According to B2GP-PLYP-D3(BJ)//ωB97X-D3(BJ), the gas-phase dissociative ionization e⁻ + Mo(tBu)Cl5 → Mo(tBu)Cl4 + Cl⁺ + 2 e⁻ (remark: not checked against measurements; the neutral has a lower form) has a thermochemical reaction threshold ΔE(0 K) of 14.53 eV.
At the B2GP-PLYP-D3(BJ)//ωB97X-D3(BJ) level, the NH2CH2CH2⁻ + NH2 channel of dissociative attachment to H2NCH2CH2NH2 in the gas phase (parent molecule: ethylenediamine) (remark: not checked against measurements) shows a thermochemical reaction threshold ΔE(0 K) of 3.37 eV.